First-principles data

r2SCAN + Boltzmann transport with a constant mean free path predicts that Ca4Ni4Ge3 [No. 63] (crystal structure from r²SCAN, cell edges a, b, c in order of increasing length) (remark: this method missed its lab check; so anisotropic that a polycrystal's value can lie far from the mean) has an effective carrier density derived from the magnitude of the averaged Hall coefficient at 295 K of 1.00 ×10²² cm⁻³ and a Hall-effect mobility at 295 K per nm of carrier mean free path of 2.89 cm²/Vs.

hybrid DFT (HSE06) gives magnesium on a lattice site (Mg_C) in cubic diamond (C) (charge +1, spin 3/2, about Td symmetry, nucleus: C with 4 C at 1.49 to 1.55 Å, 1.49 Å from the atom with the most spin, mean of 12 alike) a principal ¹³C hyperfine coupling constant of smallest magnitude of -3.58 MHz, a ¹³C hyperfine tensor eigenvalue with the second-largest absolute value of -6.09 MHz, a ¹³C hyperfine principal value Azz (largest in magnitude) of -6.75 MHz and a part of the ¹³C hyperfine constant a_iso due to core-electron spin polarization of -0.20 MHz.

rev-vdW-DF2 gives an adlayer of RuCp on Ru/Si-terminated CsCl-type RuSi(110) (A = 1.7 nm²) a WF at 0.6 per nm² of 4.57 eV, an adsorbate Bader charge, averaged over the adlayer, at 0.6 adsorbates/nm² of -0.15 e, a WF at 1.2 per nm² of 4.24 eV, an adsorbate Bader charge, averaged over the adlayer, at 1.2 adsorbates/nm² of -0.18 e, a WF at 1.8 per nm² of 4.06 eV and an adsorbate Bader charge, averaged over the adlayer, at 1.8 adsorbates/nm² of -0.22 e.

transition-state theory on r2SCAN+rVV10 gives HfCl4 adsorbed on a full inhibitor layer of 3-hexyne (bound by hexyne → C6H9* + H*; 2.6 per nm²), less one molecule per cell, on clean (001) surface of C54-TiSi2 (supercell area of 1.57 nm²) (remark: not checked against measurements; the slab has a lower form; with estimated vibrations) an Arrhenius activation energy for molecular desorption (250 °C) of 3.22 eV, a base-10 logarithm of the Arrhenius A factor for non-dissociative desorption in s⁻¹ at 250 °C of 17.6, a lg(k_des/s⁻¹), molecular desorption, T = 150 °C of -20.8, a lg(k_des/s⁻¹), molecular desorption, T = 250 °C of -13.4 and a lg(k_des/s⁻¹), molecular desorption, T = 350 °C of -8.4.

PBE0-D3(BJ)//ωB97X-D3(BJ) predicts that the pre-reaction complex of the gas-phase silylation MoBr4 + SiH4 → Mo(SiH3)Br3 + HBr (triplet spin state) (remark: not checked against measurements) has an enthalpy relative to the separated reactants at 298 K of -9.7 kJ/mol.

r2SCAN+rVV10 gives SiMe3Cl adsorbed on Si(110), with one H on each top Si atom (intact molecule, surface coverage 0.80 nm^-2) (remark: not checked against measurements) an adsorption energy, negative when adsorption is favourable of -0.30 eV.

r2SCAN ΔSCF gives a nitrogen–vacancy defect pair (N_O–v_O) in monoclinic HfO2 [No. 14] (charge +1, on the O site with 3 Hf at 2.04 to 2.14 Å and the O site with 4 Hf at 2.14 to 2.25 Å, atom: Hf with 5 O at 2.05 to 2.25 Å and 1 N at 2.07 Å, 2.1 Å from the defect) (remark: such values missed their lab check, which had only other elements; the frozen core may make Hf's shifts 10 to 20% too large) a change in hafnium 4f binding energy from its perfect-crystal value of -0.19 eV, an initial-state contribution to the Hf 4f core-level shift relative to the perfect crystal of -0.09 eV and a final-state contribution to the Hf 4f core-level shift relative to the perfect crystal of -0.10 eV.

r2SCAN+rVV10 predicts that the reaction Zn-O + HF → Zn-F + H-O of one molecule with one Zn-O bond in non-crystalline InGaZnO4 (at one 1.97 Å bond picked as typical, with the attacked Zn bonded to 5 O, and the leaving O to 1 Ga, 1 Zn and 1 In at angles of 99° and 126° to the bond) (remark: this method missed its lab check on reaction energies; a learned potential made the glass; other bonds change too; the search is unsure in glasses with a metal; the molecule falls apart with no barrier; the attacked bond doesn't fully break; includes a lasting rearrangement of the glass) has a reaction free energy (25 °C, 1 bar of each gas) of 0.32 eV, a reaction free energy (400 °C, 1 bar of each gas) of 0.91 eV and a reaction free energy (900 °C, 1 bar of each gas) of 1.68 eV.